r2SCAN+rVV10 gives a tetragonal PbTiO3(100)/hexagonal MoS2(0001) stack a separation work of 0.514 J/m2, a shortest nearest-neighbor distance across the interface of 2.84 Å and an interfacial dipole energy of 0.198 eV.
r2SCAN+rVV10 predicts that I-42m Zr3GeO8(001) on Pnma Sr3SiO(010) has a separation work of 2.25 J/m2, a shortest nearest-neighbor distance across the interface of 2.11 Å and an interfacial dipole energy of 2.84 eV.
r2SCAN+rVV10 predicts that an orthorhombic Ti3B4(001)/cubic AlP(110) stack (remark: this method failed a lab check: work of separation) has a separation work of 2.22 J/m2.
r2SCAN+rVV10 gives a hexagonal Mg(0001)/cubic Nb3Pt(100) stack, coincidence cell 3 a separation work of 2.67 J/m2, a shortest nearest-neighbor distance across the interface of 2.58 Å and a contact potential of -0.590 eV.
r2SCAN+rVV10 gives a tetragonal WSi2(001)/rutile IrO2(110) stack a separation work of 4.33 J/m2, a shortest nearest-neighbor distance across the interface of 1.64 Å and a contact potential of -1.38 eV.
r2SCAN+rVV10 gives a tetragonal LaCuOS(102)/cubic SiGe(110) stack a separation work of 1.51 J/m2, a shortest nearest-neighbor distance across the interface of 1.68 Å and an interfacial dipole energy of -1.29 eV.
r2SCAN+rVV10 predicts that a rock-salt NdN(100)/cubic KCl(100) stack has a separation work of 0.311 J/m2, a shortest nearest-neighbor distance across the interface of 3.07 Å and an interfacial dipole energy of 0.625 eV.
r2SCAN+rVV10 gives a rhombohedral Sb(01-15)/hexagonal YCuO2(10-10) stack (remark: this method failed a lab check: work of separation) a separation work of 0.395 J/m2.